Simulation summary

## amorphous WO3 with 4.1 OH per nm² (a model of tungsten's native oxide), H2 adsorbed on a full inhibitor layer of trimethoxy(propyl)silane (bound by Si(nPr)(OMe)3 + H* → SiC5H13O2* + CH4O; 2.0 per nm²), 1.46 nm² cell
HSE06-D3(BJ)//r2SCAN+rVV10 results
remark: r2SCAN+rVV10 missed its lab check on layers' densities and losses; one patch of a glass that a learned potential made
molecular E$_{ads}$, negative for exothermic adsorption: -0.07 eV

## Si(100)-(2×1), with one H on each dimer atom, carrying the product of Si-H* + MoO2Cl2 → Si-MoO2Cl* + HCl (with one of its O inserted into a bond of the surface), H2 adsorbed, 1.18 nm² of surface per supercell
rev-vdW-DF2//r2SCAN+rVV10 results
remark: not checked against measurements; a structure isn't fully relaxed; the precursor's own reaction is doubtful
molecular E$_{ads}$, negative for exothermic adsorption: -0.17 eV

## bare W(110), H2O adsorbed on a full inhibitor layer of methanethiol (bound by MeSH → CH3S* + ½ H2; 8.1 per nm²), 1.48 nm² cell
rev-vdW-DF2//r2SCAN+rVV10 results
remark: r2SCAN+rVV10 missed its lab check on layers' densities and losses
molecular E$_{ads}$, negative for exothermic adsorption: -0.24 eV

## amorphous SiO2 with 4.1 OH per nm², HfCl4 adsorbed on a full inhibitor layer of phenylphosphonic acid (bound by PhPO3H2 + OH* → PC6H6O3* + H2O; 3.4 per nm²), less one molecule per cell,, 1.45 nm² cell
HSE06-D3(BJ)//r2SCAN+rVV10 results
remark: not checked against measurements; one patch of a glass that a learned potential made; the slab has a lower form
molecular E$_{ads}$, negative for exothermic adsorption: -2.02 eV

## model ruthenium native oxide, disordered RuO$_{2}$ on Ru(0001), OH density 3.8 per nm², dimethylbis(methylcyclopentadienyl)hafnium adsorbed, 1.57 nm² of surface per supercell
optB88-vdW//r2SCAN+rVV10 results
remark: not checked against measurements; its electronic state is in doubt; one patch of a glass that a learned potential made
molecular E$_{ads}$, negative for exothermic adsorption: -1.37 eV

## bare TiN(100) surface, H2 adsorbed on a full inhibitor layer of acetic acid (bound by AcOH → C2H3O2* + ½ H2; 5.6 per nm²), 1.78 nm² of surface per supercell
r2SCAN+rVV10 results
remark: this method missed its lab check on layers' densities and losses
molecular E$_{ads}$, negative for exothermic adsorption: -0.11 eV

## bare Ru(0001), bis(ethylcyclopentadienyl)ruthenium adsorbed on a full inhibitor layer of phenylphosphonic acid (bound by PhPO3H2 → PC6H6O3* + ½ H2; 1.9 per nm²), less one molecule per cell,, 1.57 nm² cell
optB88-vdW//r2SCAN+rVV10 results
remark: not checked against measurements
molecular E$_{ads}$, negative for exothermic adsorption: -1.30 eV

## amorphous HfO2 with 6.7 OH per nm², diethylzinc adsorbed on a full inhibitor layer of aniline (bound by aniline + OH* → C6H6N* + H2O; 4.2 per nm²), less one molecule per cell,, 1.19 nm² cell
rev-vdW-DF2//r2SCAN+rVV10 results
remark: not checked against measurements; one patch of a glass that a learned potential made
molecular E$_{ads}$, negative for exothermic adsorption: -0.56 eV